DFT results

| Compound | Symmetry | Functional | Remark | Result |
|---|---|---|---|---|
| ordered Ba0.5Ca0.5Ag2 | P6/mmm | DFT (r2SCAN) | - | mean Bader charge on barium atoms 1.28 e; mean Bader charge on calcium atoms 1.38 e; mean Bader charge on silver atoms -0.67 e |
| NpO2I | P21/m | r2SCAN+rVV10 | - | theoretical band-gap energy 0.44 eV |
| In2NbCl6 | P21/c | r2SCAN+rVV10 | - | magnetization M 0.00 μ_B/atom |
| Pd2Bi | I4/mmm | DFT (r2SCAN) | metallic, and in good metals electrons carry most of the heat | B/G 5.53; speed of sound (longitudinal) 3.49 km s⁻¹; vt 1.33 km s⁻¹; average speed of sound 1.51 km s⁻¹; θD 170 K; κ_min 0.49 W m-1 K-1 |
| Sr8Pd3In4N5 | Immm | DFT (r2SCAN) | - | spontaneous magnetization 0.018 T; electron spin polarisation at εF -51 % |
| FrCuF3 | P4/mbm | DFT (r2SCAN) | - | density of states effective mass for electrons 4.3 m₀; Nc at room temperature 2.3e+20 per cm³; energy of the next same-spin conduction band above the lowest conduction band 0.04 eV; hole effective mass mh* 5.5 m₀; hole DOS mass mdh 4.9 m₀; effective density of states in the valence band at room temperature 2.7e+20 per cm³ |
| YAu4Zn | C2/m | DFT (r2SCAN) | - | ε2^inter(0.5 eV) 83; ε2^inter(0.75 eV) 66; ε2^inter(1 eV) 47; ε2^inter(1.25 eV) 36; ε2^inter(1.5 eV) 25; ε2^inter(2 eV) 12 |
| Bi4SnS7 | Cm | r2SCAN+rVV10 | - | elastic stiffness C46 -2.5 GPa |
| La6PtAg5 | Cmmm | DFT (r2SCAN) | - | spectral reflectance R(λ) at 450 nm 47 %; spectral reflectance R(λ) at 550 nm 54 %; spectral reflectance R(λ) at 633 nm 49 %; spectral reflectance R(λ) at 650 nm 49 % |
| K3LiBe2H8 | P-3m1 | DFT (r2SCAN) | - | mean Bader atomic volume of potassium 20.3 Å3; mean Bader atomic volume of lithium 4.0 Å3; mean Bader atomic volume of beryllium 2.2 Å3; mean Bader atomic volume of hydrogen 13.5 Å3 |
| Li3V(PO4)2 | P-1 | r2SCAN+U | - | effective hole mass 4° away from the [1−10] direction 14 m₀ |
| BaV6O11 | Cmcm | r2SCAN+U | - | Ba 5p orbital occupancy per atom 5.9; band center ε_5p − E_VBM of occupied Ba states -12.25 eV; V 3d orbital occupancy per atom 3.1; band center ε_3d − E_VBM of occupied V states -3.04 eV; O 2p orbital occupancy per atom 5.0; band center ε_2p − E_VBM of occupied O states -4.53 eV |